Ga2Zr4NbN3 (space group R3m) by GGA-PBE → bulk elastic modulus 167 GPa
BaNiH3 (space group P63/mmc) by r²SCAN → V/N 12.6 Å³ per atom
SrEuRh4As4 (space group P4/mmm) by r²SCAN → formation energy per atom -0.90 eV atom⁻¹
K2CuP (space group Cmcm) by GGA-PBE → formation energy per atom -0.35 eV atom⁻¹
TlMn7O12 (space group Im-3) by r²SCAN → formation energy per atom -1.91 eV atom⁻¹
CoThI6 (space group R3) by r2SCAN+U+rVV10 → site magnetic moment (max.) 2.65 μ_B, net magnetization 0.00 T, energy by which FM order is favored over the best competing order -1 meV per magnetic atom
zinc-blende cobalt monoselenide by r²SCAN → crystal density 5.44 g/cm³, atomisation energy per atom 3.93 eV atom⁻¹ [experiment: CoSe (NiAs type, P63/mmc): density = 7.65 g/cm³; CoSe (P63/mmc): cohesive energy = 721 kJ/mol (heats of formation)]
K4SnSb2F14 (space group P-1) by DD-r2SCANH with spin-orbit coupling → calculated energy band gap 8.43 eV
InGaI2 (space group Pmma) by r2SCAN with spin-orbit coupling → VBM spin splitting (r2SCAN) 0.000 meV, r2SCAN Rashba coefficient α_R at the valence band maximum 0.00 eV Å, CBM spin splitting (r2SCAN) 0.000 meV, CBM Rashba splitting parameter calculated with r²SCAN 0.00 eV Å, r2SCAN VBM valley splitting 0.000 meV
TlAsTeO6 (space group Imma) by HSE06 → calculated smallest direct band-gap energy E_g,dir 2.80 eV
ScMnBe4 (space group F-43m) by r²SCAN → energy difference ΔE = E(AFM) − E(FM) with both states in the same structure 79.8 meV per magnetic atom, change in E_AFM − E_FM per 1% volume expansion -6.15 meV per magnetic atom, volume expansion with ferromagnetically aligned spins relative to antiferromagnetically aligned spins -1.42 %, ratio of magnetic moment magnitudes, parallel to antiparallel spin order 1.02
LaCo4B (space group P6/mmm) by GGA-PBE → magnetic moment 0.57 Bohr magnetons per atom [experiment: saturation moment per atom = 0.533 μB (CeCo4B type)]
PdSe6Br2 (space group P-1) by r2SCAN+rVV10 → V/N 26.7 Å³ per atom
Na3CuGe4 (space group Pmmn) by GGA-PBE → formation energy per atom -0.13 eV atom⁻¹
Co2InSe4 (space group Pmn21) by r²SCAN → spin polarisation of the current along its most favourable direction 0.0 %, largest altermagnetic band splitting 0.00 eV, mean altermagnetic band splitting 0.000 eV, stabilization energy of the best altermagnetic state over the best non-altermagnetic state -8.6 meV per magnetic atom
Ni2CoSe4 (space group Fd-3m) by r²SCAN → formation energy per atom -0.35 eV atom⁻¹
Y2FeGa6 (space group Fm-3m) by the learned potential PET-OMATPES, at its own relaxed structure and not DFT's → V_0 (MLIP-relaxed structure) 18.06 Å³ per atom, E_f (MLIP energies, MLIP-relaxed geometries) -0.556 eV atom⁻¹, machine-learned force field energy above the hull of competing phases at MLFF-optimised geometries 5 meV atom⁻¹
inverse Heusler Mn2CoSi (space group F-43m) by r²SCAN → crystal density 7.30 g/cm³, atomisation energy per atom 4.28 eV atom⁻¹, D(E_F) 0.46 per eV per atom
Li3MnF7 (space group R3m) by r2SCAN+U (remark: the magnetic order is undecided) → site magnetic moment (max.) 2.48 μ_B, net magnetization 0.00 T, energy by which FM order is favored over the best competing order 0.0 meV per magnetic atom
copper cadmium germanium sulfide (Cu2CdGeS4) (space group Cmc21) by r²SCAN → crystal density 4.61 g/cm³, signed distance to the hull of all other phases (positive above) 18 meV atom⁻¹, atomisation energy per atom 3.57 eV atom⁻¹ [experiment: Cu2CdGeS4 (orthorhombic, Pmn21): density = 4.6 g/cm³ (calculated from X-ray cell)]
LuZnPSe (space group P63mc) by r2SCAN+rVV10 → V/N 21.5 Å³ per atom
LiMgPtSb (space group F-43m) by GGA-PBE → formation energy per atom -0.60 eV atom⁻¹
VO2 (space group P-62c), gap: HSE06, wavelength: 589, thickness: 500 by r2SCAN+U with independent particles and HSE06's gap, where absorption reaches 1 per μm (remark: by direct transitions alone, 0.13 eV above the indirect gap) → absorption onset (α = 1 μm⁻¹) 2.87 eV
MgFeGe2 (space group Cmcm) by r²SCAN → formation energy per atom 0.00 eV atom⁻¹